## trigonal Sc₃Pt₂Ag₃ (P31m), Nᵢ⁰ defect, 24-atom supercell, elemental reference states
PET-OMAD-S (machine-learned potential) results
formation energy: -0.17 eV